Computed values

C15 YFe2 (Fd-3m) by HSE06 hybrid DFT => net spin moment 1.34 μB/atom [experimental value: saturation moment per atom 0.967 μB (cubic, magnetization)]